ZnFe$_2$Si (P4/mmm, #123); MS1 (remark: doubtful: it includes the strain energy of another functional's geometry); formation energy from the elements: -0.04 eV atom⁻¹
HfSnS4 (C2/m); rev-vdW-DF2; reflectance at 589 nm: 35.74 %; 589 nm refractive index: 3.423; k at 589 nm: 1.321; 193 nm refractive index: 2.203; k at 193 nm: 2.477
ZrHfPb$_2$O$_6$ (Amm2, #38), (2,2) superlattice; vdW-DF-C09; electron band mass: 0.34 m_e
ZrTaC2 (R-3m), 2 + 2 superlattice; DFT-PBEsol; atomic volume: 11.8 Å^3/atom
Na4SiGeO6 (Cm), 1 + 1 superlattice; DFT (LDA); polycrystalline shear wave velocity: 3.206 km/s; θ$_D$ from elastic constants: 456.3 K
InAlPt (P4/nmm, #129), (1,1) superlattice; hybrid DFT (HSE06); formation energy from the elements: -0.81 eV atom⁻¹
TiRhCu2Ni2 (Imm2), 1 + 1 superlattice; optB88-vdW; atomic volume: 12.5 Å^3/atom
SrNa$_2$SeS (P3m1, #156), (1,1) superlattice; hybrid DFT (HSE06); formation energy from the elements: -1.59 eV atom⁻¹
RuCoFeCr (Pmm2, #25), (4,4) superlattice; DFT (r2SCAN) (remark: doubtful); formation energy from the elements: 0.12 eV atom⁻¹
HgGeBi$_2$ (I-42d, #122); DFT (r2SCAN); formation energy from the elements: 0.19 eV atom⁻¹
HfZrNi2Au2Si4 (P-4m2), 2 + 2 superlattice; DFT-PBEsol; formation energy from the elements: -0.56 eV atom⁻¹
MnCrTi (I4mm, #107); DFT (r2SCAN); formation energy from the elements: 0.07 eV atom⁻¹
Mg$_2$BeSSe$_2$ (Imm2, #44); evGW0@PBEsol; calculated band gap: 4.28 eV
RuWHf$_4$ (P4/mmm, #123); DFT (r2SCAN); density of states within about 0.4 eV of the Fermi energy: 1.184 states/eV per atom
GaLaTeSe (Pm, #6), (2,2) superlattice; hybrid DFT (HSE06); calculated band gap: 1.90 eV
Ga$_2$Pd$_2$ScLa (P-3m1, #164); DFT (r2SCAN); density of states within about 0.4 eV of the Fermi energy: 0.662 states/eV per atom
TiRh4ZnCdAl (P4/mmm), 3 + 3 superlattice; PET-MAD-S 1.6 (machine-learned potential); formation energy from the elements: -0.72 eV atom⁻¹
PdNiSc$_2$ (P4/mmm, #123), (1,1) superlattice; hybrid DFT (HSE06); calculated band gap: 0.00 eV
TiBrClI$_2$ (Cmmm, #65), (1,1) superlattice; HSE06+D3; average Cl nearest-neighbor distance: 2.238 Å
ZrTiSe2S2 (P21/m), 2 + 2 superlattice; r2SCAN+D3(BJ); formation energy from the elements: -1.57 eV atom⁻¹
Ag$_2$CaSr$_3$Sb$_2$ (P-4m2, #115); hybrid DFT (HSE06); atomic volume: 30.5 Å^3/atom
TaNbS4 (P3m1), 2 + 2 superlattice; r2SCAN+D3(BJ); formation energy from the elements: -1.28 eV atom⁻¹
MnRuAs2P2 (P2/m), 1 + 1 superlattice; DFT (r2SCAN) (remark: doubtful); largest local spin magnetic moment μ$_{spin}$: 2.240 μB
VSe$_2$ (P-3m1, #164); rev-vdW-DF2 (remark: not the ground state; doubtful); atomic volume: 19.6 Å^3/atom
ScAgCuIn (F-43m); DFT-PBEsol; density of states within about 0.4 eV of the Fermi energy: 0.386 states/eV per atom; G$_{Hill}$: 36.39 GPa; Young's modulus (Voigt–Reuss–Hill average): 97.87 GPa; C11: 124.2 GPa; C12: 95.38 GPa; C44: 66.48 GPa
V$_2$BiInO$_8$ (P2/c, #13), (2,2) superlattice; hybrid DFT (HSE06); energy at which optical absorption first reaches 10 per micrometre: 3.598 eV; reflectance at 589 nm: 18.07 %; 589 nm refractive index: 2.479; k at 589 nm: 0.000; 193 nm refractive index: 2.547; k at 193 nm: 1.129
Zn$_4$RhCoMn$_2$ (P4/mmm, #123), (1,1) superlattice; hybrid DFT (HSE06); density of states within about 0.4 eV of the Fermi energy: 0.282 states/eV per atom; spin polarization near the Fermi level: -23.24 %; largest local spin magnetic moment μ$_{spin}$: 4.222 μB
SiGeO4 (P2221), 4 + 4 superlattice; DFT (r2SCAN); electron band mass: 0.79 m_e
ZnMgS$_2$ (P3m1, #156), (1,1) superlattice; CHGNet 0.3.0 (machine-learned potential); atomic volume: 21.6 Å^3/atom
YPt2B2C (I4/mmm); r2SCAN+rVV10; formation energy from the elements: -0.72 eV atom⁻¹
NiMnN (P2/m, #10), (1,1) superlattice; DFT (r2SCAN); density of states within about 0.4 eV of the Fermi energy: 0.535 states/eV per atom; spin polarization near the Fermi level: -0.80 %; largest local spin magnetic moment μ$_{spin}$: 2.543 μB
Rh$_3$Ir$_3$Hf$_4$ (Cmme, #67), (2,2) superlattice; DFT-PBEsol; atomic volume: 16.4 Å^3/atom